Calculated properties

formula; space group; functional; calculated E_g − STH level depth [eV]
Na₂SO₃ (sodium sulphite); No. 147; derived from HSE06, and from the study of self-trapping (r²SCAN, with the carrier's self-interaction removed); 3.36
Sr₃Al₃Ge₂SbO₁₄; No. 150; derived from HSE06, and from the study of self-trapping (r²SCAN, with the carrier's self-interaction removed); 3.29
NaCaSbO₄; No. 62; derived from HSE06, and from the study of self-trapping (r²SCAN, with the carrier's self-interaction removed); 2.20
ordered Na₂LiO₅S; No. 139; derived from HSE06, and from the study of self-trapping (r²SCAN, with the carrier's self-interaction removed); 1.90
Li₃VO₄ (lithium orthovanadate); No. 31; derived from HSE06, and from the study of self-trapping (r²SCAN, with the carrier's self-interaction removed); 3.98
Cs₆Ta₅NbBrF₃₅; No. 1; derived from HSE06, and from the study of self-trapping (r²SCAN+rVV10, with the carrier's self-interaction removed); 1.21
Pb2Si23O47(O2); P1; derived from HSE06, and from the study of self-trapping (r²SCAN, with the carrier's self-interaction removed); 1.66
Cs2GeCl4; P21212; derived from HSE06, and from the study of self-trapping (r²SCAN+rVV10, with the carrier's self-interaction removed); 1.84
K23Tl(CN2)12; Cm; derived from HSE06, and from the study of self-trapping (r²SCAN, with the carrier's self-interaction removed); 2.92
Rb₂TeBrClF₄; No. 2; derived from HSE06, and from the study of self-trapping (r²SCAN, with the carrier's self-interaction removed); 2.32
layered perovskite LiLaTiO₄; -; derived from HSE06, and from the study of self-trapping (r²SCAN, with the carrier's self-interaction removed); 3.01
K₂Mo₂O₇ (potassium dimolybdate); No. 2; derived from HSE06, and from the study of self-trapping (r²SCAN, with the carrier's self-interaction removed); 2.31
Li31Cu(CN2)16; I-42m; derived from HSE06, and from the study of self-trapping (r²SCAN, with the carrier's self-interaction removed); 2.90
Rb₂SiBr₄; No. 11; derived from HSE06, and from the study of self-trapping (r²SCAN, with the carrier's self-interaction removed); 1.42
ilmenite sodium antimonate; No. 148; derived from HSE06, and from the study of self-trapping (r²SCAN+rVV10, with the carrier's self-interaction removed); 2.18
Sr₂Sb₂O₇ (strontium pyroantimonate); No. 74; derived from HSE06, and from the study of self-trapping (r²SCAN, with the carrier's self-interaction removed); 1.81
Ca12Te4O25; P1; derived from HSE06, and from the study of self-trapping (r²SCAN, with the carrier's self-interaction removed); 1.77
scheelite-type potassium pertechnetate; -; derived from HSE06, and from the study of self-trapping (r²SCAN+rVV10, with the carrier's self-interaction removed); 2.80
Ca₃TeO₆ (calcium orthotellurate); No. 14; derived from HSE06, and from the study of self-trapping (r²SCAN, with the carrier's self-interaction removed); 3.47
K₄Nb₄B₇AsO₂₄; No. 1; derived from HSE06, and from the study of self-trapping (r²SCAN, with the carrier's self-interaction removed); 2.15
KSnF₃ (potassium trifluorostannate(II)); No. 2; derived from HSE06, and from the study of self-trapping (r²SCAN+rVV10, with the carrier's self-interaction removed); 2.27
Rb₄Ba₄TiNb₂WO₁₅(O₂); No. 1; derived from HSE06, and from the study of self-trapping (r²SCAN, with the carrier's self-interaction removed); 2.72
Mg₃NF₃; No. 221; derived from HSE06, and from the study of self-trapping (r²SCAN+rVV10, with the carrier's self-interaction removed); 2.87
Na₁₅Ag(CN₂)₈; No. 8; derived from HSE06, and from the study of self-trapping (r²SCAN, with the carrier's self-interaction removed); 1.97